Simulation summary

We ran PBE+D3(BJ) on an ultrathin sheet of Mo2 Se1 Te3 (+0.75% biaxial strain in its plane) and found that its mean NN distance is 2.658 Å, its vertical distance between the top and bottom atoms is 10.34 Å, its minimum first-shell distance around Te is 2.692 Å and its maximum first-shell Te–neighbour separation r_max is 2.832 Å.
When rhombohedral As1 Ga1 In2 Li4 (space group R-3m, rhombohedral) (+1.6% uniaxial strain along [11-20], other dimensions held) is calculated with DFT-PBEsol, the mean NN distance is 2.726 Å, the minimum first-shell distance around As is 2.654 Å and the maximum first-shell As–neighbour separation r_max is 2.813 Å.
We ran DFT-PBEsol on tetragonal Cd1 P1 Pt2 Y1 (space group P4/nmm, tetragonal) (on the lattice of YPt2InP) and found that its mean NN distance is 2.638 Å and its mean bond length between the Cd site and its 5 nearest neighbours is 2.647 Å.
We ran DFT-PBEsol on ZrHfO4 (space group I-4m2) (+3% biaxial strain in the (001) plane, other dimensions held) and found that its mean NN distance is 2.114 Å, its minimum first-shell distance around Hf is 2.109 Å and its maximum first-shell Hf–neighbour separation r_max is 2.118 Å.
When a sheet of PbO is calculated with DFT-PBEsol, the mean NN distance is 2.315 Å, the vertical distance between the top and bottom atoms is 2.387 Å, the a-axis lattice constant is 3.967 Å and the mean bond length between the Pb site and its 4 nearest neighbours is 2.315 Å.
When monoclinic As4 La1 Mn4 Rb1 (space group C2/m, monoclinic) (+6.75% shear strain between [010] and [001]) is calculated with DFT-PBE, the mean NN distance is 2.628 Å, the minimum first-shell distance around La is 3.165 Å and the maximum first-shell La–neighbour separation r_max is 4.053 Å.
When monoclinic In1 N5 Sc4 (space group C2/m, monoclinic) (+2% uniaxial strain along [100], other dimensions held) is calculated with DFT-PBEsol, the mean NN distance is 2.220 Å, the minimum first-shell distance around Sc is 2.199 Å and the maximum first-shell Sc–neighbour separation r_max is 2.280 Å.
We ran DFT-r2SCAN on monoclinic O5 Ta2 (space group Cm, monoclinic) (+1.5% shear strain between [100] and [010]) and found that its mean NN distance is 1.937 Å and its minimum first-shell distance around O is 1.861 Å.